Calculated properties

[PBEsol] ordered Si2.5Ge0.5C [I-42m, No. 121] (remark: doubtful): excess enthalpy over a mechanical mixture of P-4m2 Ge3C and P-4m2 Si3C = -20.55 meV per atom